When a 2D form of Mo3Se2S4 is calculated with Stillinger-Weber (force field) (remark: doubtful: the cell and its end members may not have kept one structure), the energy of mixing from MoSe2 and MoS2 as such sheets is 9.305 meV/atom.